First-principles data

Q: What does PBEsol give for Te substituting for Cl in GdBi2O4Cl (space group P4/mmm) (1 in 4)?
A: The a-axis length is 3.873 Å, the c lattice constant is 9.043 Å, the avg. dopant–NN distance (20 neighbors) is 3.602 Å and the per-atom volume change ΔV/V0 is 2.166 %.